| crystal | method | remark | result |
|---|---|---|---|
| RbF (100)/ZrOS (100) | r²SCAN+rVV10 with HSE06 band edges | - | valence band offset (RbF relative to ZrOS) -3.75 eV; conduction band offset (RbF relative to ZrOS) 0.505 eV |
| TaON (100)/hexagonal CdSe (11-20) | r²SCAN+rVV10 with HSE06 band edges | - | valence band offset (TaON relative to CdSe) -1.27 eV; conduction band offset (TaON relative to CdSe) 0.346 eV |
| F-43m CdS(110) on R-3c Ba3W2O9(01-12) | r²SCAN+rVV10 with HSE06 band edges | - | valence band offset (CdS relative to Ba<sub>3</sub>W<sub>2</sub>O<sub>9</sub>) 1.47 eV; conduction band offset (CdS relative to Ba<sub>3</sub>W<sub>2</sub>O<sub>9</sub>) -1.34 eV |
| KCl (100)/CoF<sub>2</sub> (110) | r²SCAN+rVV10 with HSE06 band edges | - | valence band offset (KCl relative to CoF<sub>2</sub>) 0.196 eV; conduction band offset (KCl relative to CoF<sub>2</sub>) 1.82 eV |
| RbLuSe<sub>2</sub> (0001)/Ba<sub>2</sub>HfS<sub>4</sub> (001) | r²SCAN+rVV10 with HSE06 band edges | - | valence band offset (RbLuSe<sub>2</sub> relative to Ba<sub>2</sub>HfS<sub>4</sub>) 1.81 eV; conduction band offset (RbLuSe<sub>2</sub> relative to Ba<sub>2</sub>HfS<sub>4</sub>) 2.84 eV |
| GdGaO<sub>3</sub> (100)/c-BN (110) | r²SCAN+rVV10 with HSE06 band edges | 4f levels left out | valence band offset (GdGaO<sub>3</sub> relative to BN) -2.31 eV; conduction band offset (GdGaO<sub>3</sub> relative to BN) -2.28 eV |
| AgCl (100)/BaNb<sub>2</sub>O<sub>6</sub> (021) | r²SCAN+rVV10 with HSE06 band edges | - | valence band offset (AgCl relative to BaNb<sub>2</sub>O<sub>6</sub>) 1.27 eV; conduction band offset (AgCl relative to BaNb<sub>2</sub>O<sub>6</sub>) -0.711 eV |
| SiGe (110)/GaAs (110) | r²SCAN+rVV10 with HSE06 band edges | - | valence band offset (SiGe relative to GaAs) 0.217 eV; conduction band offset (SiGe relative to GaAs) -0.0811 eV |
| RbF (100)/PbSe (100) | r²SCAN+rVV10 with HSE06 band edges | - | valence band offset (RbF relative to PbSe) -4.07 eV; conduction band offset (RbF relative to PbSe) 3.36 eV |
| Fm-3m BaO(100) on P-3m1 Sm2O2S(0001), fit 3 | r²SCAN+rVV10 with HSE06 band edges | 4f levels left out | valence band offset (BaO relative to Sm<sub>2</sub>O<sub>2</sub>S) 0.537 eV; conduction band offset (BaO relative to Sm<sub>2</sub>O<sub>2</sub>S) -0.169 eV |
| Cu<sub>2</sub>CdSiTe<sub>4</sub> (110)/WSe<sub>2</sub> (0001) | r²SCAN+rVV10 with HSE06 band edges | - | valence band offset (Cu<sub>2</sub>CdSiTe<sub>4</sub> relative to WSe<sub>2</sub>) 0.372 eV; conduction band offset (Cu<sub>2</sub>CdSiTe<sub>4</sub> relative to WSe<sub>2</sub>) 0.0963 eV |
| Fm-3m CaF2(111) on I4/mmm Sr2TiO4(001) | r²SCAN+rVV10 with HSE06 band edges | - | valence band offset (CaF<sub>2</sub> relative to Sr<sub>2</sub>TiO<sub>4</sub>) -4.00 eV; conduction band offset (CaF<sub>2</sub> relative to Sr<sub>2</sub>TiO<sub>4</sub>) 1.95 eV |
| CaO (100)/SrSi<sub>6</sub>N<sub>8</sub> (100) | r²SCAN+rVV10 with HSE06 band edges | - | valence band offset (CaO relative to SrSi<sub>6</sub>N<sub>8</sub>) -1.76 eV; conduction band offset (CaO relative to SrSi<sub>6</sub>N<sub>8</sub>) -0.886 eV |
| GaP (110)/SiC<sub>2</sub>N<sub>4</sub> (110) | r²SCAN+rVV10 with HSE06 band edges | - | valence band offset (GaP relative to SiC<sub>2</sub>N<sub>4</sub>) 1.78 eV; conduction band offset (GaP relative to SiC<sub>2</sub>N<sub>4</sub>) -1.57 eV |
| SrWO<sub>4</sub> (001)/Cu<sub>3</sub>VSe<sub>4</sub> (110), coincidence cell 2 | r²SCAN+rVV10 with HSE06 band edges | - | valence band offset (SrWO<sub>4</sub> relative to Cu<sub>3</sub>VSe<sub>4</sub>) -3.87 eV; conduction band offset (SrWO<sub>4</sub> relative to Cu<sub>3</sub>VSe<sub>4</sub>) 0.379 eV |
| trigonal La<sub>2</sub>O<sub>3</sub> (0001)/SrSb<sub>2</sub>O<sub>6</sub> (11-20) | r²SCAN+rVV10 with HSE06 band edges | - | valence band offset (La<sub>2</sub>O<sub>3</sub> relative to SrSb<sub>2</sub>O<sub>6</sub>) 1.42 eV; conduction band offset (La<sub>2</sub>O<sub>3</sub> relative to SrSb<sub>2</sub>O<sub>6</sub>) 1.84 eV |